| Compound | System | Theory | Remark | Harmonic vibrational frequency (intensity-weighted average) [1/cm] |
|---|---|---|---|---|
| hydroxylated α-Al2O3(0001) (15.3 bridging OH/nm²) | band of the umbrella of CH3 bonded to O (mixed with the antisymmetric deformation of CH3 bonded to O; 2 modes per cell) at the reacting site after the step O-H* + SiPh(OMe)3 → O-SiPh(OMe)2* + MeOH, supercell cross-section 1.4 nm² | rev-vdW-DF2 | such values missed their lab check in r2SCAN+rVV10; the product may have lower forms | 1425 |